Calculated properties

Mo5WIr4Ni2 (Cm)
functional: HSE
calculated VBM–CBM gap: 0.00 eV

(0001)-oriented PdCu3 surface (P63/mmc), 8.4 Å film
functional: HISS
calculated VBM–CBM gap: 0.00 eV
expt.: bulk PdCu3 (Fm-3m): band gap 0 eV (a metal, no gap)